First-principles data

Within r2SCAN+SOC, FrRb2Br3 (francium rubidium bromide) in P-3m1, No. 164 is found to have an electron band mass of 0.38 mₑ.
Within MS-B86bl, RbNa2AsCl6 in R-3, No. 148 (remark: doubtful) is found to have an electron band mass of 1.75 mₑ.
Within r2SCAN+rVV10, a two-dimensional crystal of ordered W0.5Mo0.5Te2 in Cmm2, No. 35 (number of layers: 1) is found to have an electron band mass of 0.40 mₑ.
Ag2TlInS4 (silver thallium indium sulfide) in I-4, No. 82 was studied in HSE06, where its electron band mass equals 0.13 mₑ.
A two-dimensional crystal of ordered HfS0.5Se1.5 in P2_1/m, No. 11 (2 monolayers) was studied in r2SCAN+D3(BJ) (remark: doubtful), where its electron band mass equals 0.40 mₑ.
In2ZrCl6 in C2/m was studied in SOGGA, where its electron band mass equals 0.87 mₑ.
LiYPo2 in R-3m was studied in HSE06, where its electron band mass equals 0.37 mₑ.
Within GGA-PBEsol, Rb2TeCl2Br4 in I4/m is found to have an electron band mass of 0.43 mₑ.
Within GGA-PBEsol, ScIn2GaAl3N7 in Cm, No. 8 is found to have an electron band mass of 0.24 mₑ.
Within MGGAC, ordered In0.2Al0.4Ga0.4Sb in Imm2, No. 44 is found to have an electron band mass of 0.19 mₑ.
Within r2SCAN+D3(BJ), ZrS2 (zirconium sulfide) in R-3m, No. 166 is found to have an electron band mass of 0.50 mₑ.
InSb3S2Te4 in P1, No. 1 was studied in r2SCAN+D3(BJ), where its electron band mass equals 0.35 mₑ.
AgBC4N4 in P-43m, No. 215 was studied in TPSS, where its electron band mass equals 2.63 mₑ.
RbZnAuTe2 (rubidium zinc gold telluride) in Cmme, No. 67 was studied in r²SCAN (remark: doubtful), where its electron band mass equals 0.37 mₑ.
In2Ga2Al2AsSb5 in P1 was studied in GGA-PBEsol (remark: doubtful: the gap is so narrow that the bands may be inverted), where its electron band mass equals 0.02 mₑ.
CaHgI2 (calcium mercury iodide) in R-3m, No. 166 was studied in r²SCAN (remark: doubtful: it relaxed to a cell whose proportions differ from the given one's by over 8%), where its electron band mass equals 0.92 mₑ.
ordered PbS0.25Te0.75 in P-1, No. 2 was studied in LDA (remark: doubtful), where its electron band mass equals 0.11 mₑ.
Within GLLB-SC, Mg2Cd4S4TeSe in Cm, No. 8 is found to have an electron band mass of 0.20 mₑ.
In3AlSb2As2 in Amm2 was studied in LAK, where its electron band mass equals 0.05 mₑ.
Within PBEsol+D3, a sheet of CdAt2 in R-3m (1 layer) is found to have an electron band mass of 0.38 mₑ.
ordered PbS0.25Te0.5Se0.25 in I4/mmm, No. 139 was studied in r²SCAN, where its electron band mass equals 0.17 mₑ.
Sr2Ag2ZrS5 (strontium silver zirconium sulfide) in C2/m, No. 12 was studied in r²SCAN, where its electron band mass equals 0.50 mₑ.
A sheet of TaGaOCl4 in C2 (3 layers) was studied in rVV10, where its electron band mass equals 0.70 mₑ.
Cs2RbTcO4 (cesium rubidium technetium oxide) in I-42m, No. 121 was studied in HSE06, where its electron band mass equals 1.34 mₑ.
Rb2PdBr4Cl2 in I4/mmm, No. 139 was studied in LDA, where its electron band mass equals 0.57 mₑ.
Within r2SCAN+rVV10, a sheet of PbGeI4 in C2/m (1 layer) is found to have an electron band mass of 0.27 mₑ.
Within GGA-PBEsol, AgZnPO4 in I-4, No. 82 is found to have an electron band mass of 0.41 mₑ.
AgCd2GaSe4 (silver cadmium gallium selenide) in I-42m, No. 121 was studied in HLE16, where its electron band mass equals 0.18 mₑ.
Within r2SCAN+D3(BJ), ScInS3 (scandium indium sulfide) in Cmc2_1, No. 36 is found to have an electron band mass of 1.22 mₑ.
ordered Sn0.5Ge0.5Se2 in P1, No. 1 was studied in GGA-PBEsol, where its electron band mass equals 0.46 mₑ.
A two-dimensional crystal of SnPtSe4 (tin platinum selenide) in C2/m, No. 12 (2 monolayers) was studied in rev-vdW-DF2, where its electron band mass equals 0.49 mₑ.
Within HSE06, Cs5AuAs2 (cesium gold arsenide) in R-3m, No. 166 is found to have an electron band mass of 0.23 mₑ.